Computed values

compound, space group, system, method, calculated E_gap [eV]
Cd2Mg6Hg2S8TeSe, Pm, -, r2SCANh, 1.53
monoclinic WMoO6, "Pm, no. 6", "2D slab, 2-layer stack", PBE0@PBE, 2.91